{"compound": "BiSi2Se6", "space_group": "P21", "method": "r2SCAN+rVV10", "density [g/cm³]": 4.76, "energy above competing phases [meV/atom]": 42, "cohesive energy [eV/atom]": 3.57}
{"compound": "AgGaNb₂S₅", "space_group": "P3m1", "method": "r2SCAN+rVV10", "density [g/cm³]": 5.04, "energy above competing phases [meV/atom]": 47, "cohesive energy [eV/atom]": 4.89, "states at Fermi level [per eV per atom]": 0.29}
{"compound": "CaCo₃Cu₅", "space_group": "Amm2", "method": "DFT-r2SCAN", "density [g/cm³]": 7.34, "energy above competing phases [meV/atom]": 48, "cohesive energy [eV/atom]": 4.00, "states at Fermi level [per eV per atom]": 0.53}
{"compound": "Ag₃Ge₂", "space_group": "Imma", "method": "DFT-r2SCAN", "density [g/cm³]": 7.94, "energy above competing phases [meV/atom]": 21, "cohesive energy [eV/atom]": 3.25, "states at Fermi level [per eV per atom]": 0.17}
{"compound": "Cu2MgO4", "space_group": "P2/c", "system": "no spin", "method": "DFT-r2SCAN", "density [g/cm³]": 4.70, "cohesive energy [eV/atom]": 4.20}
{"compound": "BiPtO₄", "space_group": "Pbcn", "method": "r2SCAN+rVV10", "density [g/cm³]": 9.83, "energy above competing phases [meV/atom]": 78, "cohesive energy [eV/atom]": 4.27, "states at Fermi level [per eV per atom]": 0.24}
{"compound": "Cu₅MoO₄", "space_group": "P-3", "method": "DFT-r2SCAN", "density [g/cm³]": 5.89, "energy above competing phases [meV/atom]": 158, "cohesive energy [eV/atom]": 4.48, "states at Fermi level [per eV per atom]": 0.08}
{"compound": "Cr₂RuS₅", "space_group": "C2/c", "method": "r2SCAN+rVV10", "density [g/cm³]": 4.63, "energy above competing phases [meV/atom]": 182, "cohesive energy [eV/atom]": 4.45, "states at Fermi level [per eV per atom]": 0.28}
{"compound": "Fe2GaVO6", "space_group": "P21/m", "method": "r2SCAN+U", "density [g/cm³]": 4.96, "energy above competing phases [meV/atom]": 32}
{"compound": "YIn₂N₃", "space_group": "Pnnm", "method": "DFT-r2SCAN", "density [g/cm³]": 6.55, "energy above competing phases [meV/atom]": 220, "cohesive energy [eV/atom]": 4.38}
{"compound": "Ru₂FeAl", "space_group": "Fm-3m", "method": "DFT-r2SCAN", "density [g/cm³]": 9.03, "energy above competing phases [meV/atom]": -11, "cohesive energy [eV/atom]": 5.60, "states at Fermi level [per eV per atom]": 0.56}
{"compound": "GaHf2O4", "space_group": "Pmn21", "method": "DFT-r2SCAN", "density [g/cm³]": 8.62, "energy above competing phases [meV/atom]": 98, "cohesive energy [eV/atom]": 7.01, "states at Fermi level [per eV per atom]": 0.05}